First-principles data

* Ta3S4 in P63/m: r2SCAN energy of formation -1.15 eV per atom